Calculated properties

diffusion of the pair of substitutional Al and a vacancy on Si sites in bulk tetragonal WSi2
functional: PBEsol
remark: the same calculation in r2SCAN missed its lab check
migration energy: 0.67 eV

diffusion of the pair of substitutional S and a vacancy on Rh sites along the Σ3 (112)[11̄0] symmetric tilt grain boundary in CsCl-type RhAl
functional: RPBE
remark: not checked against measurements; a path might leave an antisite behind
[111̄] migration barrier: 3.61 eV
lowest-direction migration energy relative to bulk: 0.23 eV
migration barrier in the easiest direction minus the bulk's, plus the segregation energy: -1.30 eV

W (Pm3̄n, #223), Be diffusion via vacancies, occupying the W lattice site, associated with a missing W atom
functional: RPBE on r2SCAN geometries
remark: not checked against measurements
migration barrier within the (001) plane: 2.38 eV
upper bound on the migration barrier for three-dimensional diffusion: 2.49 eV
maximum saddle-point energy of the dopant-moving jumps, with the lowest dopant–vacancy pair as zero: 1.49 eV
solute–vacancy binding enthalpy at 0 K (positive when the pair is bound): 0.04 eV